First-principles data

Compound	Space group	Method	Magnetocrystalline anisotropy K [MJ/m³]	E_MAE [meV per magnetic atom]
Al₄TiSc₅	P4/mmm, #123	r2SCAN + spin-orbit coupling	0.014	0.017